Calculated properties

When the etch step (*Si)3SiCl + MeOH(g) → (*Si)3Si(OCH3) + HCl(g) (MeOH replacing Cl) on Cl-terminated Si(111) (one Cl per surface Si atom) (computational cell spanning 1.15 nm² in the surface plane) is calculated with HSE06-D3(BJ)//r²SCAN+rVV10 (remark: not checked against measurements), the pre-reaction adsorption energy (negative = favorable) is -0.19 eV, the energy of the separated products relative to the separated reactants is 0.13 eV, the adsorbed product complex energy with respect to the isolated reactants is -0.04 eV and the desorption energy of the gas-phase product is 0.18 eV.